Computed values

Formula & Space group & Functional & Remark & Result \\
\hline
HfNbCoSi2 & C2/m, monoclinic & MACE-MPA-0 (machine-learned potential) & - & shear modulus (Hill average) 98.78 GPa; Young's modulus (Hill average) 252.6 GPa; Poisson's ratio (Hill average) 0.278; longitudinal speed of sound in a polycrystal 6.105 km/s; transverse speed of sound in a polycrystal 3.383 km/s; elastic Debye temperature 456.2 K \\
La3W2N6 & I4/mmm, tetragonal & PET-OMAD-S (machine-learned potential) & doubtful: the cell is unstable against strain in DFT & shear modulus (Hill average) 61.71 GPa; Young's modulus (Hill average) 165.0 GPa; elastic constant C11 325.0 GPa; elastic constant C12 147.7 GPa; elastic constant C13 87.42 GPa; elastic constant C33 251.2 GPa \\
Ca2Mn2VO8 & C2, monoclinic & GGA-PBEsol & - & shear modulus (Hill average) 57.63 GPa; Young's modulus (Hill average) 151.5 GPa; highest zone-centre vibration of the computed cell 689.7 cm⁻¹; largest spin moment on one atom 2.567 μB; energy of mixing from Ca2V3O8 and Ca2Mn3O8 in the C2/m structure -12.80 meV/atom; Poisson's ratio (Hill average) 0.314 \\
Co2Pd2Ni3 & Imm2 & SevenNet-0 (machine-learned potential) & - & shear modulus (Hill average) 56.61 GPa; Young's modulus (Hill average) 154.8 GPa; Poisson's ratio (Hill average) 0.367; longitudinal speed of sound in a polycrystal 5.256 km/s; transverse speed of sound in a polycrystal 2.409 km/s; elastic Debye temperature 349.9 K \\